Simulation summary

DFT (r2SCAN) gives the (010) surface of Ti3BO [Pnma] a work function of 3.49 eV.